Calculated properties

Zn₃SiAs₂Se₂ (#115) / r²SCAN+rVV10 / B0: 73 GPa
MgS₂ (#205) / r2SCAN meta-GGA / B0: 66 GPa
SrAl₁₂O₁₉ (#186) / r2SCAN meta-GGA / B0: 206 GPa
MgMnTi₂O₆ (#146) / r²SCAN+U / B0: 177 GPa
YMoO₃ (#62) / r²SCAN+U / B0: 186 GPa
NaBaBr₃ (#62) / r2SCAN meta-GGA / B0: 27 GPa
GaHf₅N₈ (#216) / GGA-PBEsol / B0: 211 GPa
CsCo₄As₄ (#65) / r2SCAN meta-GGA / B0: 33 GPa
Hf₃Ta₇C₆ (#6) / r2SCAN meta-GGA / B0: 249 GPa
Rb₃TlNd₄Te₈ (#166) / r²SCAN+rVV10 / B0: 31 GPa
α-Pb₃V₂O₈ (#5) / r²SCAN+U / B0: 38 GPa
MgNb2O4 (Pmma) / r²SCAN+rVV10 / B0: 179 GPa
Sc₃GeSe₂ (#71) / r2SCAN meta-GGA / B0: 84 GPa
scheelite-type SrCrO₄ / r2SCAN meta-GGA / B0: 77 GPa
Ag₃BiNiO₆ (#5) / r²SCAN+U / B0: 100 GPa
LaZnAl₃As₄O (#156) / GGA-PBEsol / B0: 77 GPa